First-principles data

tetragonal BeCN2 (No. 119) was studied in r²SCAN+rVV10, where its rigidity modulus equals 37 GPa and its Young's modulus (Y) equals 102 GPa.

rhombohedral BaNi3V2O10H2 (No. 166) was studied in r²SCAN+U, where its ρ_calc equals 4.60 g/cm3 and its decomposition energy (negative if stable) equals -14 meV atom⁻¹.

orthorhombic HfMoGe (hafnium molybdenum germanide) (No. 62) was studied in DFT-PBEsol, where its volume per atom equals 16.8 Å³ per atom.

Within DFT-r2SCAN, monoclinic SrRhSb (strontium rhodium antimonide) (No. 14) is found to have a net spin moment of 0.00 μB per atom.

La2IrO6 (P21/c) was studied in r²SCAN (on a learned potential's structures, which DFT didn't relax again where its forces were small, with any size correction from that potential's own relaxations) (remark: here with no correction for the supercell's size), where its V_O hopping barrier E_mig for the easiest percolating pathway equals 1.90 eV.

alpha-germanium selenide was studied in r²SCAN+D4, where its vacuum level difference across the freestanding monolayer equals 0.00 eV.

A neutral cadmium vacancy in monoclinic K2Cd2O3 (potassium cadmium oxide) (No. 14) (Cd-rich limit) was studied in DFT-r2SCAN, where its formation energy E_f equals 4.24 eV.

Within DFT-r2SCAN, a (111) slab of orthorhombic Ir3Si4 (iridium silicide) (No. 62) is found to have a surface formation energy of 1.75 J/m^2.

Within GW (G₀W₀@r²SCAN), perovskite potassium zinc fluoride (start: r²SCAN) is found to have a computed VBM–CBM gap of 8.25 eV.

Within DFT-r2SCAN, gamma titanium aluminide is found to have a volume per atom of 16.1 Å³ per atom.

Within DFT-r2SCAN, Zr3AsTe3 (P21/m) is found to have an E_form of -1.13 eV atom⁻¹.

tetragonal AuGa5Te8 (gold gallium telluride) (No. 111) was studied in DFT-r2SCAN, where its electronic dielectric permittivity ε_el (r2SCAN meta-GGA) equals 11.20.

A (100) slab of tetragonal CaPbTe2 (calcium lead telluride) (No. 123) was studied in r²SCAN+rVV10, where its surface formation energy equals 0.55 J/m^2.

Within DFT-r2SCAN, cubic Mn3Co4Si (manganese cobalt silicide) (No. 229) is found to have an E_form of -0.28 eV atom⁻¹.

Within r²SCAN+rVV10, monoclinic Sn2Cd2AsP3 (No. 5) is found to have a computed VBM–CBM gap of 0.60 eV.

Within r²SCAN+rVV10, tetragonal Mg-Zr-Os compound MgZr3Os2 (No. 123) is found to have a rigidity modulus of 80 GPa and a Young's modulus (Y) of 201 GPa.